Calculated properties

Formula & Space group & System & Functional & Remark & Near-Fermi-level density of states (DOS, window half-width ≈ 0.4 eV) [states/eV per atom] \\
\hline
Ti$_3$Nb$_2$C$_2$N$_3$ & I4/mmm & N-site P (next to 2 Nb and 4 Ti), 1 in 15 & r2SCAN+D3(BJ)-ATM & - & 0.370 \\
WB$_2$ & R-3m & neutral O at an interstitial site, 36-atom cell & r2SCAN+rVV10 & - & 0.178 \\
Sr$_5$InGe$_2$ & Fmmm & neutral In vacancy, 32-atom cell & r2SCAN+D3(BJ)-ATM & - & 0.636 \\
L12 Pt$_3$Ag & Pm-3m & Ag-site Sr, 1 in 8 & HSEsol & - & 0.651 \\
NiAgIn4 & P4/mmm & neutral Ag vacancy, 24-atom cell & HSE03 & - & 0.379 \\
La$_8$Ge$_5$Bi & I-4 & neutral La vacancy (10-fold site), 28-atom cell & HSE06 hybrid DFT & doubtful: the average over energy may be far from the value at the Fermi level itself, and can even change the other way & 0.361 \\
Pd8Si2S & C2/m & - & HSE06 hybrid DFT & - & 0.306 \\
V$_3$B$_2$ & Cmcm & - & HSE06 hybrid DFT & - & 0.450 \\